Calculated properties

## native tungsten oxide, modeled as amorphous WO$_{3}$ with 4.1 OH groups per nm², relative to amorphous SiO$_{2}$ with 4.1 OH groups per nm², initial uptake of tricarbonyl(trimethylenemethane)ruthenium after the inhibitor trimethoxy(propyl)silane (100 Pa; a full layer wherever it stays), precursor pressure of 10 Pa
transition-state theory on rev-vdW-DF2//r2SCAN+rVV10 (no better than guessing on published processes) results
remark: this method missed its lab check on sticking probabilities; first steps on ideal surfaces, not a film's selectivity; one patch of a glass that a learned potential made; the limits are for a further step that takes 1 s or no time; the reference surface relaxed to a lower form; the slab has a lower form; this approach missed its lab check on selectivity; uptake on oxidised W is rough
lower-bound log₁₀ uptake-rate ratio, oxidised W/SiO$_{2}$, at 250 °C: -8.3
lower-bound log₁₀ uptake-rate ratio, oxidised W/SiO$_{2}$, at 350 °C: -6.8
log10 of the oxidized-W/SiO$_{2}$ uptake rate ratio, upper limit, at 250 °C: -6.0
log10 of the oxidized-W/SiO$_{2}$ uptake rate ratio, upper limit, at 350 °C: -2.8